Calculated properties

Calculations on an O atom (bonded to 2 In and 1 Zn; 2.79 Å from the defect) at an O vacancy (charge +2; the missing O was bonded to 1 In and 2 Ga; nearest metals Ga at 1.8 Å, In at 2.4 Å, Ga at 2.7 Å, Ga at 3.2 Å and In at 3.6 Å) in amorphous mixed oxide of indium, gallium and zinc in the atomic proportions 1:1:2 with DFT (r2SCAN) (remark: such values missed their lab check; a learned potential made the glass) yield a ¹⁷O C_Q of 4.40 MHz and an asymmetry parameter of the nuclear quadrupole interaction of 0.85.